Computed values

Within r2SCAN, sodium incorporated on the gallium sublattice (Na$_{\mathrm{Ga}}$) in gallium mononitride (GaN) (M$_{tot}$ = 1 μ_B at q = -1, M$_{tot}$ = 0 μ_B at q = -2) (remark: such barriers missed their lab check, and real ones can be far lower) is found to have a classical barrier for electron capture at charge state -1 (configuration-coordinate diagram) of 0.50 eV, a nonradiative electron capture barrier in the Marcus approximation, charge state -1 before capture of 1.16 eV and a Marcus barrier for hole capture in charge state -2 of 0.21 eV. F2 adsorbed on bare α-quartz SiO2(0001), closed by siloxane bridges (coverage 0.70 per nm², intact) was studied in r2SCAN+rVV10, where its minimum nonbonded F(ads)···O(surf) distance equals 2.78 Å and its largest change in d(F–F) from the free to the adsorbed molecule equals 0.002 Å. the gas-phase dissociation CH2C≡CH → CHCCH + H (parent molecule: propargyl radical) was studied in PBE0-D3(BJ)//ωB97X-D3(BJ) (remark: not checked against measurements), where its BDE(0 K) equals 3.95 eV. the aqueous conversion of [La(C3H2O4)(H2O)8]⁺ (capped square antiprismatic, singlet, ligand bound by 1 carboxyl O) to [La(C3H2O4)(H2O)7]⁺ (square antiprismatic, singlet, ligand bound by 1 carboxyl O) (balanced by liquid water; ligand, in any protonation state: malonate) was studied in ωB97M-V/SMD//B3LYP-D4 with no outer waters (remark: not checked against measurements), where its standard Gibbs free energy change at 25 °C equals -4.0 kJ mol⁻¹. A free-standing 0.73 nm diameter [0001] nanowire of Os [P63/mmc] (13 atoms per repeat) was studied in RPBE on rescaled r2SCAN geometries (remark: this method missed its lab check on elements' work functions), where its electron work function equals 4.56 eV. the reaction Si3H8* + I* → SiH3SiH2SiH2* + HI* on Sc/Si-terminated ScSi(010) (axes c < a < b) was studied in harmonic transition-state theory on optB88-vdW//rev-vdW-DF2 (remark: the same calculation in rev-vdW-DF2 missed its lab check on barriers; the program warned about an electronic state; only an estimate, as no saddle converged), where its log10(k$_{f}$/s⁻¹) at 200 °C, per site at unit coverages equals -13.0, its log10(k$_{f}$/s⁻¹) at 300 °C, per site at unit coverages equals -8.3, its log10(k$_{f}$/s⁻¹) at 400 °C, per site at unit coverages equals -5.0 and its lg(k$_{rev}$/s⁻¹) at 300 °C, site-normalised, unit coverages equals 8.8. Within HSE06, a Ge dangling bond (backed by two Ge and one O) near the interface of HfO2 on Ge(001) (0.4 Å into the Ge from interface 2, the lower (001) face of Ge against HfO2, total charge +1, reaction: Ge-H + H in a bond of the channel → bare Ge + H2) (remark: one path at one site in one model; an end point may not be fully relaxed; may include a change elsewhere in the stack; the path dips below its start; not checked against measurements) is found to have a reactant-state energy measured from the separated neutral dangling bond, H$_{2}$ in vacuum and a hole at the valence band maximum of germanium of 0.16 eV. The reaction Ru(tmm)(CO)3 → Ru(tmm)(CO)2* + CO* (Ru(tmm)(CO)3 = tricarbonyl(trimethylenemethane)ruthenium) at a full inhibitor layer of methanesulfonic acid (bound by MeSO3H → CH3SO3* + ½ H2; 5.4 per nm²), less one molecule per cell, on bare Cu(111) (1.48 nm² cell, gas at 10 Pa) was studied in transition-state theory on r2SCAN+rVV10 (remark: not checked against measurements; from a constrained structure, not a true saddle; the inhibitors move aside, over an unknown barrier; the reference layer relaxed to a lower form; with estimated vibrations), where its log₁₀ of the Arrhenius prefactor for the surface reaction starting from the adsorbed state, in s⁻¹, at 250 °C equals 13.0 and its common logarithm of the forward reaction rate coefficient (per second, from the adsorbed state) at 250 °C equals -4.9. Within RPBE, lithium metaniobate (LiNbO$_{3}$) [#161] (LiNbO$_{3}$ prototype, [0001] tensile loading, all other stresses zero) is found to have a true stress at 1% tensile strain of 1.69 GPa, a true stress at 2.5% tensile strain of 4.14 GPa, a true stress at 5% tensile strain of 7.93 GPa, a true stress at 7.5% tensile strain of 11.2 GPa and a true stress at 10% tensile strain of 14.0 GPa. Within r2SCAN+rVV10, wurtzite AlN co-doped with Mg (4.17% of cation sites) and Hf (4.17% of cation sites) (stress-free, Al$_{44}$Mg$_{2}$Hf$_{2}$N$_{48}$ SQS supercell, one configuration) (remark: the same calculation in HSE06 missed its lab check) is found to have a theoretical energy band gap (counting any defect levels) of 4.45 eV. Within r2SCAN with HSE06 band edges, gold incorporated on the silicon sublattice (Au$_{\mathrm{Si}}$) in zinc blende Ge$_{0.5}$Si$_{0.5}$ [#216] (μ$_{i}$ = μ$_{i}$(pure element) for every species) (remark: not checked against measurements) is found to have a defect formation energy with E$_{F}$ halfway between the VBM and CBM of 1.61 eV and an energetically most favorable charge state, Fermi level halfway between VBM and CBM of 0.00 e. Within PBEsol on r2SCAN geometries, Ni solute in moly disilicide (MoSi$_{2}$) [#139] (chemical potentials bounded by the elemental phases or spontaneous vacancy formation, competing compounds not considered) (remark: not checked against measurements; may not be converged with the cell's size; this route is in doubt) is found to have an equilibrium E$_{a}$ for interstitial diffusion from the ground-state site, Mo-rich of 4.51 eV and an equilibrium E$_{a}$ for interstitial diffusion from the ground-state site, Si-rich of 4.94 eV. Within r2SCAN on HSE06 geometries, iron incorporated on the silicon sublattice (Fe$_{\mathrm{Si}}$) in beta-trisilicon tetranitride (charge 0, spin 2, about Cs symmetry, nucleus: N with 2 Si at 1.70 to 1.71 Å and 1 Fe at 1.86 Å, 1.86 Å from the atom with the most spin, mean of 2 alike) (remark: the ground state is unsure) is found to have an e²Qq/h (¹⁴N) of -0.76 MHz and a N↑ − N↓ in the atom's Voronoi cell of 0.168 electrons. the reaction TiCp(NH)Cl3* → TiCpCl3* + NH* on N/Ti-terminated TiN(100) was studied in RPBE//rev-vdW-DF2 (remark: this method puts whole depositions too far uphill), where its ΔE$_{rxn}$ (species adsorbed separately) equals 1.03 eV. a polar o-phase (Pca21) Hf$_{0.5}$Zr$_{0.5}$O$_{2}$ (111) layer between two grounded Pt (111) contacts (6 cation planes thick, ordered alloy, fcc Pt strained to fit the film, abrupt single-domain model, polarization counted from cubic fluorite, polarized from bottom to top, with one O vacancy just under cation plane 2 from the bottom (by its place in the cubic fluorite), on a site that is threefold in the bulk, one per 45 Å², neutral cell, planes counted from the interface that the polarization points away from) was studied in r2SCAN+rVV10 (remark: not checked against measurements; an electrode reconstructed; the defect is spread over several sites), where its mean Bader charge per cation in cation plane 1 equals 2.59 e, its mean Bader charge per cation in cation plane 2 equals 2.67 e, its mean Bader charge per cation in cation plane 3 equals 2.67 e, its mean Bader charge per cation in cation plane 4 equals 2.67 e, its mean Bader charge per cation in cation plane 5 equals 2.67 e and its mean Bader charge per cation in cation plane 6 equals 2.57 e. An isolated 1.12 nm thick (110) slab of molybdenum (Mo) [#229] (slab of 5 atomic layers, ordered N adlayer (7.1 atoms/nm²) on the top surface, 300 K, transport along [001]) was studied in PBEsol on rescaled r2SCAN geometries (remark: not checked against measurements), where its conductance per unit width in the ballistic limit equals 12.5 G₀/nm, its ballistic Landauer conductance per cross-sectional area G/A equals 0.877 ×10¹⁵ S/m², its bulk-normalized ballistic conductance per area equals 0.668, its relative conductivity σ/σ$_{bulk}$ (constant-τ approximation, same τ for both) equals 0.479 and its ballistic conductance normalized to the clean-film value in the same crystallographic direction equals 0.611.